HfZrTiTe6 in Cm, 2D slab, number of layers: 2 / rev-vdW-DF2 / workfunction 5.06 eV
ZrCuSn(11-20) slab in P-6m2, 4.4 Å thin film / HSE06 / workfunction 4.46 eV
Sr2Au2Al in Fdd2, (100) surface, 10.8 Å film / HSE06 / workfunction 2.92 eV
Zr6InC in R-3, (11-20) surface, 8.5 Å film / r2SCAN / workfunction 3.45 eV
Ta5Nb6Pd(001) slab in Immm, 13.7 Å thin film / r2SCAN / workfunction 4.61 eV
Li3OsO4 in C2/m, (010) surface, 4.3 Å film / HSE06 (remark: not the ground state) / workfunction 4.51 eV
FePd3(11-20) slab in R-3m, 4.1 Å thin film / PBEsol / workfunction 4.66 eV
Pd8Si2S in C2/m, (110) surface, 3.8 Å film / r2SCAN / workfunction 4.58 eV
Ru3NiAl6(010) slab in Amm2, 8.6 Å thin film / LDA / workfunction 4.72 eV
NiAuIn4(101) slab in P4/mmm, 14.6 Å thin film / r2SCAN / workfunction 4.14 eV
RuCo2GeSi2(110) slab in P4mm, 4.1 Å thin film / r2SCAN (remark: doubtful) / workfunction 4.71 eV
MoNi2, (001) film, about 11 Å thick, with Si for the outermost Ni / PBEsol / workfunction 5.05 eV
Ag5Se2S in Imm2, (100) surface, 10.9 Å film / HSE06 (remark: doubtful: the cells may differ in a second way, such as a distortion that only some of them made, so their differences needn't come from the stated change) / workfunction 5.66 eV
YPd2ZnGa2(11-20) slab in P-3m1, 6.4 Å thin film / HSE06 / workfunction 4.25 eV
Rh6Zn5B(001) slab in Immm, 6.1 Å thin film / r2SCAN / workfunction 4.76 eV
Pt5Cu in P4/mmm, (110) surface, 7.8 Å film / r2SCAN / workfunction 5.56 eV
AgCu2Al2(100) slab in P4/mbm, 10.7 Å thin film / HSE06 (remark: doubtful) / workfunction 4.43 eV
NiCuAl2(110) slab in Fm-3m, 4.1 Å thin film / r2SCAN (remark: doubtful) / workfunction 4.78 eV
Au2GaSb in I-42d, (110) surface, 6.4 Å film / rMS-RPBEl (remark: doubtful: the cell's symmetry or starting geometry may have kept it from a lower structure) / workfunction 4.51 eV
Rh2ZnGe(110) slab in Fm-3m, 10.6 Å thin film / optB88-vdW / workfunction 5.07 eV
Rh3Ga(111) slab in Pm-3m, 13.1 Å thin film / r²SCAN+SOC / workfunction 4.94 eV
RhAg8 in I4/mmm, (100) surface, 8.5 Å film / HSE06 (remark: doubtful) / workfunction 4.03 eV
Sc2PtPd, thin (110)-oriented layer, thickness: approx. 9 Å / HSE06 / workfunction 3.64 eV
CrRh2(10-10) slab in P6_3/mmc, 6.9 Å thin film / r2SCAN (remark: doubtful) / workfunction 4.54 eV
Ca2PdAl3(10-10) slab in P6_3/mmc, 14.5 Å thin film / HSE03 / workfunction 2.94 eV
Pd2CuAl3(11-20) slab in P-3m1, 4.3 Å thin film / PBEsol / workfunction 4.77 eV
CaCu2Si(10-10) slab in R-3m, 7.1 Å thin film / PBEsol / workfunction 3.93 eV
Mg2ScCu(100) slab in I4/mmm, 6.7 Å thin film / r2SCAN / workfunction 3.46 eV
TaPt2, thin (001)-oriented layer, approximately 8 Å in thickness, {11-20}-oriented in the parent hexagonal frame, aluminum in place of the outermost tantalum / PBEsol+D3(BJ)-ATM / workfunction 4.63 eV
Ta3Te2 in I4/mmm, 2D slab, 1-layer / HSE06+D3(BJ) (remark: doubtful) / workfunction 3.71 eV
RhGeO4(100) slab in Cmmm, 12.6 Å thin film / WC / workfunction 6.61 eV
Fe4Pt2Pd3(100) slab in C2/m, 4.0 Å thin film / HSE06 (remark: doubtful) / workfunction 4.38 eV